Simulation summary

## Fe5Ni6Al [Immm], +1.5% uniaxial strain along [001], other dimensions held
PBEsol results
average DOS within approximately ±0.4 eV of the Fermi level: 0.797 states/eV per atom
electron spin polarization in an energy window around EF: -36.55 %
largest local magnetic moment (spin contribution): 2.684 μ_B
strain energy: 1.897 meV/atom
σ (uniaxial, tension positive): 3.764 GPa

## Mn4CoIr7Al4 [P-43m]
PBEsol results
average DOS within approximately ±0.4 eV of the Fermi level: 0.513 states/eV per atom
electron spin polarization in an energy window around EF: 91.09 %
largest local magnetic moment (spin contribution): 3.208 μ_B